According to a mean-field microkinetic model on RPBE//rev-vdW-DF2 (worse than guessing on published processes), ABC-type thermal ALD of Rh on Rh(111) (A = [RhCl(PF₃)₂]2, B = O₂, C = H₂) (doses: 10 Pa for 2 s then 100 Pa for 10 s then 100 Pa for 10 s, with 5 s purges) (remark: this model missed its lab check; unlimited, CVD-like growth from an endless supply of gas; the outcome rests on a by-product's vapour pressure, which is very unsure) has a net Rh growth per cycle at 400 °C of 14 atoms/nm².